Computed values

* (110) monoclinic Sn2Au3Ge2 surface in C2/m, 11.3 Å thick film: PBEsol specific surface energy 0.6 J/m2